First-principles data

Task: estimate the r²SCAN result for ordered Mg₀.₅Zn₀.₅Ag (space group P4/mmm).
Answer: density of states within about 0.4 eV of the Fermi energy 0.243 states/eV per atom